{"formula": "tetragonal WGeSi", "sg": "I4mm, no. 107", "xc": "GGA-PBE", "average DOS within approximately ±0.2 eV of the Fermi level [states/eV per atom]": 0.169, "average band velocity magnitude at EF [10⁵ m/s]": 4.901}
{"formula": "rock-salt EuO", "case": "(1 1 0)-oriented surface, 7.0-Å-thick slab", "xc": "GGA-PBEsol", "remark": "doubtful", "average DOS within approximately ±0.2 eV of the Fermi level [states/eV per atom]": 0.854, "spin polarization near EF [%]": 92.32}
{"formula": "tetragonal LuNi2B2C", "sg": "I4/mmm, no. 139", "xc": "rev-vdW-DF2", "average DOS within approximately ±0.2 eV of the Fermi level [states/eV per atom]": 0.490}
{"formula": "rhombohedral FeNiSi4", "sg": "R-3m, no. 166", "case": "(11-20)-oriented surface, 5.7-Å-thick slab", "xc": "GGA-PBEsol", "remark": "doubtful", "average DOS within approximately ±0.2 eV of the Fermi level [states/eV per atom]": 0.511}
{"formula": "tetragonal TiWRuCu", "sg": "P4mm, no. 99", "case": "(1 1 0)-oriented surface, 4.4-Å-thick slab", "xc": "AM05", "average DOS within approximately ±0.2 eV of the Fermi level [states/eV per atom]": 0.908}
{"formula": "Fe2Ni", "case": "(10-10) slab, ~10 Å thick ({211} of the parent cubic lattice), outermost Fe replaced by Al", "xc": "GGA-PBE", "average DOS within approximately ±0.2 eV of the Fermi level [states/eV per atom]": 0.964, "spin polarization near EF [%]": -32.47, "maximum local spin moment [Bohr magnetons]": 2.186}
{"formula": "Pd4S", "sg": "P-421c", "xc": "GGA-PBEsol", "average DOS within approximately ±0.2 eV of the Fermi level [states/eV per atom]": 0.517}
{"formula": "hcp Co", "sg": "P63/mmc", "case": "(0001) surface, 4.0 Å film", "xc": "GGA-PBEsol", "average DOS within approximately ±0.2 eV of the Fermi level [states/eV per atom]": 0.768, "spin polarization near EF [%]": -58.05, "maximum local spin moment [Bohr magnetons]": 1.657}
{"formula": "B20 MnSi", "sg": "P2_13, no. 198", "case": "(0 0 1)-oriented surface, 6.8-Å-thick slab", "xc": "GGA-PBE", "average DOS within approximately ±0.2 eV of the Fermi level [states/eV per atom]": 0.596, "spin polarization near EF [%]": -34.74, "maximum local spin moment [Bohr magnetons]": 2.797}
{"formula": "romarchite (SnO)", "xc": "PBE+D3(BJ)", "remark": "doubtful", "average DOS within approximately ±0.2 eV of the Fermi level [states/eV per atom]": 0.035}
{"formula": "orthorhombic HfTiN", "sg": "Cmmm, no. 65", "case": "(0 1 0)-oriented surface, 14.9-Å-thick slab", "xc": "r2SCAN+rVV10", "average DOS within approximately ±0.2 eV of the Fermi level [states/eV per atom]": 0.699}
{"formula": "rhombohedral In2CN", "sg": "R-3m, no. 166", "case": "(11-20)-oriented surface, 10.0-Å-thick slab", "xc": "r²SCAN", "average DOS within approximately ±0.2 eV of the Fermi level [states/eV per atom]": 0.560}
{"formula": "TaTiRu2", "sg": "Pmma", "xc": "GGA-PBEsol", "average DOS within approximately ±0.2 eV of the Fermi level [states/eV per atom]": 0.665}
{"formula": "Cu3Au-type PdCu3", "case": "(1 1 1)-oriented surface, 6.4-Å-thick slab", "xc": "GGA-PBE", "remark": "doubtful", "average DOS within approximately ±0.2 eV of the Fermi level [states/eV per atom]": 0.361}
{"formula": "orthorhombic WMo2", "sg": "Cmmm, no. 65", "case": "(0 1 0)-oriented surface, 19.8-Å-thick slab", "xc": "r2SCAN+rVV10", "average DOS within approximately ±0.2 eV of the Fermi level [states/eV per atom]": 0.586}
{"formula": "hexagonal MgYGa", "sg": "P-62m, no. 189", "case": "(10-10)-oriented surface, 18.5-Å-thick slab", "xc": "r²SCAN", "average DOS within approximately ±0.2 eV of the Fermi level [states/eV per atom]": 0.468}